| Compound | Symmetry | Case | Functional | Remark | Result |
|---|---|---|---|---|---|
| HCOOH(ads) → HCOO(ads) + H(ads) on chd-precovered (1.3 nm⁻²) Ru(0001) | - | 1.59 nm² cell, chd: 1,3-cyclohexadiene | harmonic transition-state theory on r2SCAN+rVV10//rev-vdW-DF2 | the same calculation in rev-vdW-DF2 missed its lab check on clean surfaces' barriers; the search may have missed a lower arrangement of the layer; any barrier to entering the layer is left out | decadic logarithm of the reactive sticking coefficient at 300 °C in the absence of blocking by the layer 0.0 |
| transition state of the gas-phase protolysis TaH3Cp2 + CH3OH → TaH2(CH3O)Cp2 + H2 | - | reaction path with spin multiplicity 1 | ωB97X-D3(BJ) | - | interatomic distance of the nascent H-H bond 0.89 Å; Mayer bond order of the forming H-H bond 0.54 |
| metathesis reaction CoCl2 + Si2H6 → CoHCl + SiH3SiH2Cl in the gas phase | - | - | CCSD(T)//ωB97X-D3(BJ) | not checked against measurements | reaction enthalpy ΔH_r (298 K) 73.5 kJ mol⁻¹ |
| silylated SiO2 (α-cristobalite, (101) face) with 2.4 –OSi(CH₃)₃ and 2.4 residual OH per nm² | - | F atom (bonded to Ta; accepting an H bond from O; one of 4 alike) of intact adsorbed TaF5, surface concentration Γ = 0.61 nm⁻² | PBEsol ΔSCF on r2SCAN+rVV10 geometries | its lab check passed, but had no case like this; one of several forms of this termination | F 1s BE (vs. E_vac of the adsorbate-free surface, one-point calibration to experiment) 690.57 eV |
| wurtzite gallium nitride | No. 186 | In substituting for Ga adjacent to Mg substituting for Ga, 0 charge state, S = 1/2, symmetry close to C1 | DD-PBE0 on HSE06 geometries | may not be the lowest state of this charge; the cell is far too small for this state; sensitive to the k-mesh | total gallium spin population -0.06 electrons; total indium spin population 0.00 electrons; total magnesium spin population 0.00 electrons; total nitrogen spin population 1.05 electrons |
| osmium monosilicide | No. 221 | unsupported Ø 1.18 nm nanowire with [110] axial orientation, made, wire stoichiometry Os18Si18, 36 atoms in the 1D unit cell | RPBE on rescaled r2SCAN geometries | functionals differ widely on its moments; its moments gain little, and may vanish with more k-points | maximum magnetic moment per atomic site 0.05 Bohr magnetons; min. on-site moment μ_min (negative if antiparallel to μ_max) 0.00 Bohr magnetons; net total of the atom-resolved magnetic moments (36-atom cell) 0.19 Bohr magnetons |
| the reaction NiCl2* + Al* → AlCl* + NiCl* on Al-terminated Ni2Al3(10-11) | - | - | harmonic transition-state theory on RPBE//rev-vdW-DF2 | the saddle is only one stage's, and another may be higher; DFT didn't follow the whole path | log10 of the forward rate coefficient in s⁻¹ per surface site at 200 °C, for unit coverages of the reactants 3.7; log10 of the forward rate coefficient in s⁻¹ per surface site at 300 °C, for unit coverages of the reactants 5.3; log10 of the forward rate coefficient in s⁻¹ per surface site at 400 °C, for unit coverages of the reactants 6.4; log₁₀(k_−1/s⁻¹), reverse step, per site with θ = 1 for each reacting adsorbate, T = 300 °C 3.5 |
| the aqueous conversion of [Pb(H2PO4)2(H2O)3] (roughly square pyramidal, singlet, ligand bound by 2 phosphoryl O, protonated at phosphoryl O ×4) to [Pb(H2PO4)2(H2O)2] (seesaw, singlet, ligand bound by 2 phosphoryl O, protonated at phosphoryl O ×4) | - | balanced by liquid water; ligand, in any protonation state: phosphate | ωB97M-V/SMD//B3LYP-D4 with no outer waters | not checked against measurements | ΔG° at 25 °C -11.5 kJ mol⁻¹ |
| a-InGaZnO (In:Ga:Zn = 1:3:6) | - | Zn atom (neighbours O at 1.93, 1.95, 2.02, 2.25 and 2.32 Å; nearest metal Ga at 2.99 Å; 5.19 Å from the defect) at an O vacancy holding one H (charge 0; as H on metal; the missing O was bonded to 2 Ga and 2 Zn; nearest metals Ga at 1.8 Å, Ga at 2.1 Å, Zn at 2.5 Å, Zn at 2.9 Å and Zn at 2.9 Å) | r²SCAN | a learned potential made the glass; this form is never the stable one in HSE06 | s contribution to the local spin moment in the PAW sphere 0.004 electrons; p-electron spin moment of the atom within its PAW sphere 0.002 electrons; atomic d spin population ρ_d within the PAW radius 0.002 electrons |
| MoO2Cl2(ads) → MoO2Cl(ads) + Cl(ads) on Si-terminated Mo3Si(110) at an Cl precoverage of 7.4 nm⁻² | - | surface cell area 1.35 nm² | RPBE//rev-vdW-DF2 | the barrier may be too high, as the path starts above the reactants' lowest state; the layer rearranges into a higher form than its reference, and a lower one may exist; the saddle is mainly another motion than the bond's breaking | transition-state energy referenced to the vapor-phase reactant 3.28 eV; ΔΔE_TS (covered − clean, each vs. gas phase) 4.26 eV |
| amorphous InGaZnO4 with 6.9 OH per nm² | - | band of the bend of OH bonded to two Zn (the higher in wavenumber of 2 such; one mode per cell) at the reacting site before the step O-H* + O-ZnEt* → (O)2Zn* + C2H6 (earlier: ZnEt2 binds at O-H and loses Et as C2H6), 1.2 nm² cell | GGA-PBEsol | such values missed their lab check in r2SCAN+rVV10; one small patch, and a learned potential made the glass | harmonic normal-mode frequency 763 1/cm |
| a shorted capacitor of polar (Pca21) Hf0.5Zr0.5O2 (001) between N-ended HfN(111) electrodes | - | 8 cation planes thick, ordered alloy, rock-salt HfN strained to fit the film, abrupt single-domain model, polarization counted from cubic fluorite | r2SCAN+rVV10 | not checked against measurements; the electrode is strained by up to 5.3%; an electrode reconstructed | normalized out-of-plane polarization P/P_bulk in the middle of the film 89 % |